β-phase Si<sub>3</sub>N<sub>4</sub>(0001) at coverages of 6.0 NH<sub>2</sub> nm⁻² and 6.0 NH nm⁻², reaction N-H* + N-Zr(C5H5)(NMe2)2* → (N)2Zr(C5H5)(NMe2)* + HNMe2 (later ligand exchange; following N-H* + ZrCp(NMe2)3 → N-Zr(C5H5)(NMe2)2* + HNMe2; the grafted Zr is bonded to one NH of the surface), in-plane supercell area of 1.50 nm² / HSE06-D3(BJ)//r2SCAN+rVV10 (remark: may be largely strain) / theoretical gap between the highest occupied and lowest unoccupied levels of the reacted thin slab (surface states included, any gaseous product removed) 4.25 eV / vacuum-aligned highest occupied eigenvalue of the slab in the final state without any gas-phase product -5.11 eV / energy of the slab's lowest unoccupied state relative to the vacuum level after reaction and removal of any gas-phase product -0.86 eV
Ga-site vacancy close to the HfO<sub>2</sub>/GaN(0001) interface, 6.1-Å depth in GaN relative to interface 1, (0001) (Ga-polar) GaN face adjoining HfO<sub>2</sub>, bonded to 4 N atoms / HSE06 (remark: one site in one model; a metastable level; not converged with the cell's size; this method missed its lab check; includes rebonding) / optical (vertical) defect level for charge -2 → -3, referenced to the valence band edge of GaN 2.79 eV / relaxation energy after the vertical transition from charge -2 to -3 1.08 eV / optical (vertical) defect level for charge -3 → -2, referenced to the valence band edge of GaN 1.10 eV / relaxation energy after the vertical transition from charge -3 to -2 0.61 eV / configuration coordinate displacement ΔQ for the -2/-3 transition 11.3 amu^½ Å
BAs (F-43m) with Si on 1.56% of the As sites (5.7×10²⁰ cm⁻³), periodic array of neutral dopants, at the undoped r2SCAN lattice, no spin-orbit coupling / r²SCAN (remark: not checked against measurements) / penetration of the Fermi level into the valence band 0.246 eV / conduction band edge energy measured from the Fermi level 1.572 eV
amorphous Ga-Zn oxide (Ga:Zn = 2:1), O atom (bonded to 2 Ga and 1 Zn; 2.76 Å from the defect) (the lower in coupling of 2 such) at an O vacancy holding one H (charge -1; as H on metal; the missing O was bonded to 2 Ga and 1 Zn; nearest metals Zn at 1.8 Å, Ga at 1.8 Å, Ga at 2.4 Å, Ga at 3.0 Å and Ga at 3.2 Å) / LAK on r2SCAN geometries (remark: such values missed their lab check; a learned potential made the glass; it may ionize in a larger cell; metals trap two of the electrons) / ¹⁷O quadrupole coupling constant (C_Q) 3.79 MHz
amorphous InGaZnO<sub>4</sub> with an amorphous HfO<sub>2</sub> overlayer, Ga atom (bonded to 4 O at 1.80 to 1.90 Å; 2.4 Å from the defect's centre; 6.8 Å into the amorphous InGaZnO4 from the interface) at an O vacancy with added 2 H (charge +4; 5.5 Å into the amorphous InGaZnO4 from the interface) in a stack / HSE06 (remark: one small model of the interface; includes a wider rearrangement of the stack; atoms move off their sites; the passivant doesn't stay bonded at the defect) / q<sub>IAO</sub>(Ga) in the ground state 1.08 e
H out-diffusion at the Pt(111) surface, 5 H* per cell, areal density 10.6 nm⁻², weakest-binding H emerging from its minimum-energy site ≤ 2.15 Å deep to its minimum-energy surface site, other H* staying adsorbed / r2SCAN+rVV10 on rescaled rev-vdW-DF2 geometries (remark: not checked against measurements) / overall energy barrier without zero-point correction 0.16 eV
HfC (Fm-3m), interstitial F, most stable site, F takes a site of C and pushes that atom out, F next to 6 Hf and 1 C, host C displaced off the lattice sites, F taken from HF with release of H2 / r2SCAN+rVV10 on rescaled r2SCAN geometries (remark: not checked against measurements) / solution energy E<sub>sol</sub> excluding zero-point energy 2.94 eV / ZPE-corrected solution energy (ZPE from r2SCAN) 2.88 eV
loss of one H atom from adsorbed Rh(CH<sub>2</sub>CHCH<sub>2</sub>)<sub>3</sub> to the Rh(211) surface, leaving Rh(CH<sub>2</sub>CHCH<sub>2</sub>)<sub>2</sub>(CH<sub>2</sub>CHCH)* and H*, at a hydrogen precoverage of 11.2 atoms per nm², in-plane cell area 1.78 nm² / r2SCAN+rVV10//rev-vdW-DF2 (remark: the same calculation in rev-vdW-DF2 missed its lab check on clean surfaces' barriers; only an estimate, as no saddle converged; the slab's lower magnetic state isn't used) / E<sub>TS</sub> − E<sub>IS</sub>, with the adsorbed reactant as initial state 0.28 eV / change in transition-state energy from the clean surface, with both energies relative to the gas 1.49 eV
gaseous TiMe2, name: dimethyltitanium / binary-encounter-Bethe (BEB) theory on G0W0 levels//ωB97X-D3(BJ) (remark: not checked against measurements) / electron-impact TICS at 8 eV 0.136 Å² / electron-impact TICS at 10 eV 0.676 Å² / electron-impact TICS at 12 eV 1.55 Å² / electron-impact TICS at 15 eV 3.18 Å² / electron-impact TICS at 20 eV 5.90 Å² / electron-impact TICS at 30 eV 9.32 Å²
hydroxylated β-Ga2O3(010), with 5.8 terminal OH and 5.8 bridging OH per nm², reaction O-InCl2* + H2O → O-InCl(OH)* + HCl (co-reactant's ligand exchange; following O-H* + InCl3 → O-InCl2* + HCl; the grafted In is bonded to one O and two OH of the surface), 1.37 nm² cell / transition-state theory on ωB97M-V//r2SCAN+rVV10 (remark: r2SCAN+rVV10 missed its lab check on barriers; the barrier may be largely the molecule's release from another site; the products lie above the transition state) / lg(k/s⁻¹), adsorbed state → TS, at 300 °C 3.2 / lg(k/s⁻¹), adsorbed state → TS, at 400 °C 4.6
fluorinated alpha-Al<sub>2</sub>O<sub>3</sub>(0001), 15.3 F/nm², ligand transfer F* + SiH2Cl2 → Cl* + SiH2FCl, which hands Cl to a top Al atom (originally bonded to 3 O and 3 F), surface area of 1.37 nm² per cell / RPBE//r2SCAN+rVV10 (remark: not checked against measurements; a surface atom is also pulled from its site; the product has a lower form) / reaction energy ΔE = E(separated products) − E(separated reactants) 1.59 eV / product desorption energy -0.09 eV
Zn_n (n = 5) on O-precovered Mo(110) (½ ML O in threefold hollows, 2×1 periodicity), most stable three-dimensional or standing geometry / r2SCAN+rVV10 / shortest Zn-Zn bond length in the cluster 2.39 Å / minimum distance to surface O atoms 2.06 Å / Bader charge transfer from the cluster to the support (positive when the cluster loses electrons) 0.91 e / net spin magnetization of the cluster by Hirshfeld partitioning 0.0 μB / E<sub>adh</sub> (vs. isolated cluster at its as-adsorbed geometry, positive if bound) 5.90 eV
TiN/o-Hf<sub>0.5</sub>Zr<sub>0.5</sub>O<sub>2</sub>/TiN stack in short circuit ((001)-oriented Pca2_1 film, Ti-terminated (111) electrodes), 8 cation planes thick, ordered alloy, rock-salt TiN strained to fit the film, abrupt single-domain model, polarization counted from cubic fluorite, with W in place of the metal of the electrode's first plane at its top interface / TASK on r2SCAN+rVV10 geometries (remark: not checked against measurements; such voltages were far off in lab checks, mostly with the wrong sign) / V<sub>bi</sub> at D = 0 (top electron barrier minus bottom) 0.94 V
reaction BH<sub>3</sub>* → BH<sub>2</sub>* + H* on Ir(111) precovered with 1.9 hfac per nm², 1.61 nm² cell, hfac: hexafluoroacetylacetonate / optB88-vdW//rev-vdW-DF2 (remark: the same calculation in rev-vdW-DF2 missed its lab check on clean surfaces' barriers; no saddle was found on the path) / proposed-path barrier height above the adsorbed initial state 0.23 eV / proposed-path peak energy vs. separately adsorbed products 0.19 eV
titanium(IV) oxide (I4<sub>1</sub>/amd, no. 141), anatase, [100] tension, other stress components zero / r²SCAN (remark: past the first instability in r2SCAN) / E<sub>strain</sub> at tensile strain ε = 5% 20.3 meV atom⁻¹ / E<sub>strain</sub> at tensile strain ε = 7.5% 43.8 meV atom⁻¹ / E<sub>strain</sub> at tensile strain ε = 10% 73.9 meV atom⁻¹ / E<sub>strain</sub> at tensile strain ε = 12.5% 109.0 meV atom⁻¹ / E<sub>strain</sub> at tensile strain ε = 15% 147.6 meV atom⁻¹ / E<sub>strain</sub> at tensile strain ε = 17.5% 188.4 meV atom⁻¹
V_N–O pair near the Si<sub>3</sub>N<sub>4</sub>/GaN heterointerface on the polar faces, interface 1 (Si<sub>3</sub>N<sub>4</sub> on Ga-polar GaN(0001)), 3.9 Å into the GaN / HISS (remark: one site in one model; shallow levels aren't counted) / equilibrium defect charge state across the full band gap of GaN 1 e
Hf<sub>0.5</sub>Zr<sub>0.5</sub>O<sub>2</sub>:(Al,Cl) in the polar Pca2₁ phase, 6.25% cation-site Al and 3.12% anion-site Cl, zero external stress, single Hf<sub>15</sub>Zr<sub>15</sub>Al<sub>2</sub>O<sub>62</sub>Cl<sub>2</sub> SQS cell, concerted ferroelectric switching via tetragonal geometry / r2SCAN+rVV10 (remark: not checked against measurements; the tetragonal structure is distorted; the reversed state isn't stable) / energy barrier to attain the tetragonal phase 30.6 meV per formula unit
cluster of 3 Au atoms on the bare RuO<sub>2</sub>(110) surface, unreacted with the surface / r2SCAN+rVV10 (remark: this method missed its lab check; the slab's magnetism may be an artefact) / E(heaped or upright) − E(flat-lying) -0.10 eV
amorphous SiOCN with 11% H (modelled as Si40O40N18C10H14), reaction Si-O + CH3OH → Si-OCH3 + H-O of one molecule with one Si-O bond, at one 1.6 Å bond picked as typical, with the attacked Si bonded to 3 O and 1 C, and the leaving O to 2 Si at an angle of 120° to the bond / r2SCAN on r2SCAN+rVV10 geometries (remark: the same calculation in r2SCAN+rVV10 missed its lab check on reaction energies; the glass is a bond-switching model; other bonds change too; the attacked bond doesn't fully break) / ΔE<sub>rxn</sub> (vs. free molecule + empty glass, negative = favourable) 2.13 eV
copper monoiodide (F-43m, no. 216), under (111)[11-2] shear, all other stress components relaxed / r²SCAN / G (small strain) 11.5 GPa
F-43m BAs containing 5.7×10²⁰ cm⁻³ of Mg_B defects (1.56% of B sites), neutral dopants in a periodic supercell, undoped r2SCAN lattice parameters, without SOC / r²SCAN (remark: the same calculation in HSE06 missed its lab check) / theoretical E<sub>g</sub>(doped) − E<sub>g</sub>(undoped), taken between host-like band edges -0.143 eV
(101) surface of α-cristobalite SiO<sub>2</sub> with 4.9 Q³ silanols/nm², band of the symmetric Mo-Cl stretch of Cl bonded to Mo (one mode per cell) at the reacting site before the step O-MoCl4* + SiH4 → O-MoHCl3* + SiH3Cl (earlier: MoCl5 binds at O-H and loses Cl as HCl), in-plane cell area of 1.6 nm² / PBEsol (remark: not checked against measurements) / IR band intensity per simulation cell (electric field along the surface normal) 22 km/mol
Si<sub>3</sub>H<sub>8</sub> on the Si-terminated CoSi<sub>2</sub>(111) surface bearing 1.3 N,N′-diisopropylacetamidinate ligands per nm², 1.49 nm² cell, iPr-amd: N,N'-diisopropylacetamidinate / optB88-vdW//rev-vdW-DF2 (remark: the same calculation in rev-vdW-DF2 missed its lab check on clean surfaces; the clean surface's cell may differ in width) / weakening of adsorption relative to the clean surface (positive if weaker) 0.07 eV
glassy Hf<sub>2</sub>Si<sub>2</sub>O<sub>5</sub>N<sub>2</sub>, reaction Si-N + H2 → Si-H + H-N of one molecule with one Si-N bond, at one 1.71 Å bond picked for a low transition state, with the attacked Si bonded to 2 O and 2 N, and the leaving N to 1 Si and 3 Hf at angles of 84°, 123° and 134° to the bond, with the molecule beside it, before it reacts / r2SCAN+rVV10 (remark: a learned potential made the glass) / Si–N distance for the scissile bond (attacked to departing atom) 1.71 Å / interatomic distance from the attacked Si center to the attacking H of the reacting molecule 3.26 Å / distance between the molecule's attacking and transferred hydrogen atoms 0.76 Å / leaving N–transferred H separation 2.76 Å
non-crystalline Ru<sub>60</sub>Mo<sub>15</sub>N<sub>25</sub>, melt-quenched, frozen ions / PBEsol + Kubo-Greenwood (remark: the same calculation in r2SCAN missed its lab check on glasses; a learned potential made the glass) / ρ<sub>res</sub> 132 μΩ-cm
WOF<sub>4</sub> + H<sub>2</sub>S → W(OH)(SH)F<sub>4</sub> (addition, gas phase) / PBE0-D3(BJ)//ωB97X-D3(BJ) (remark: not checked against measurements) / ΔH of reaction at 298 K 21.6 kJ mol⁻¹
amorphous mixed oxide of indium, gallium and zinc in the atomic proportions 2:1:1, In atom (with a share of the trapped electrons; neighbours O at 2.19, 2.25, 2.25, 2.31 and 2.32 Å; nearest metal In at 2.85 Å; 3.73 Å from the defect) at an O vacancy holding one H (charge -1; as H on metal; the missing O was bonded to 1 In and 2 Ga; nearest metals Ga at 1.9 Å, Ga at 2.0 Å, In at 2.3 Å, In at 3.0 Å and Zn at 3.5 Å) / r²SCAN (remark: a learned potential made the glass; it may ionize in a larger cell; metals trap two of the electrons, and in HSE06 such forms are almost never as stable as charge +1) / excess s-electron population in the atomic sphere over that of the same atom in the absence of the defect 0.08
the reaction CH3NCH* + O* → CH3NC* + OH* on Ni(111) / optB88-vdW//rev-vdW-DF2 (remark: the same calculation in rev-vdW-DF2 missed its lab check) / activation energy relative to the separately adsorbed reactants 1.37 eV
single Co atom adsorbed on a pseudomorphic Ru bilayer on Cu(111) / r2SCAN+rVV10 (remark: this method missed its lab check on metal adatoms; the adatom is partly embedded, or the surface buckles under it; probably depends on the cell's size; the slab's magnetism may be an artefact; the added element's arrangement is assumed) / E<sub>ads</sub> (vs. isolated atom, negative = bound) -6.457 eV
the reaction SiH3N(CH3)2* → SiH2N(CH3)2* + H* on Co/Si-terminated CoSi(100) precovered with 3.4 CH2CHCH2 per nm², 1.17 nm² cell / rev-vdW-DF2 (remark: the barrier may be too high, as the path starts above the reactants' lowest state; the layer rearranges into a higher form than its reference, and a lower one may exist) / length of the breaking Si-H bond in the transition state 2.25 Å / magnitude of the TS imaginary frequency with the slab atoms held fixed 404 cm-1 / net adsorbate charge at the transition state from Bader analysis -0.12 e / zero-point energy contribution to the forward activation barrier -0.01 eV
β-ZrF4(100), reaction Zr(CF3COO)* + F* + CF3COOH(g) → Zr(CF3COO)2* + HF(g) at a top Zr atom (originally bonded to 6 F), 1.54 nm² cell / RPBE//r2SCAN+rVV10 (remark: not checked against measurements) / ligand-uptake reaction energy 0.69 eV
zinc-blende gallium monophosphide, (Cd<sub>Ga</sub> + Si<sub>Ga</sub>) complex, charge 0, Cs symmetry, local vibrational mode: the highest of 3, mainly a stretch of P-Si / r²SCAN / fractional contribution of the defect's silicon atom to the kinetic energy of the mode 0.57 / fraction of the mode's kinetic energy on a P atom 2.24 Å from the defect's Si atom 0.33 / fraction of the mode's kinetic energy on a P atom 2.28 Å from the defect's Si atom 0.05 / angular deviation from ⟨111⟩ of the motion of the silicon atom in the defect 7 deg